According to one-shot HSE06 on r²SCAN+rVV10 orbitals and geometries, an unsupported 6-cation-layer ZrO2 (001) slab cleaved from the monoclinic P21/c phase (with 2 × (O replaced by NH) on each face per 27 Å² cell) (remark: this method missed its lab check; sensitive to the arrangement of H; the k-mesh can miss a band edge) has an ionisation energy (from the bulk band edge, mean of both faces) of 6.63 eV.

At the HSE06 on r²SCAN+rVV10 geometries level, a free-standing HfO2 slab (parent phase: tetragonal P42/nmc, orientation: (112), cation layers: 8) (indexed on a 3.6 × 3.6 × 5.2 Å cell, at -3% biaxial strain, bare) (remark: not checked against measurements; it may have no barrier to the lower form; only metastable; the k-mesh can miss a band edge) shows an ionisation energy (mean of both faces) of 6.71 eV, an electron affinity (mean of both faces) of 1.91 eV and a calculated band gap (counting any surface states) of 4.80 eV.

At the one-shot HSE06 on r²SCAN+rVV10 orbitals and geometries level, an unsupported 6-cation-layer Hf0.5Zr0.5O2 (010) slab cleaved from the monoclinic P21/c phase (Hf and Zr in alternate planes, with 2 × (O added as a peroxide) on each face per 27 Å² cell) (remark: this method missed its lab check; the k-mesh can miss a band edge) shows an ionisation energy (from the bulk band edge, mean of both faces) of 8.91 eV.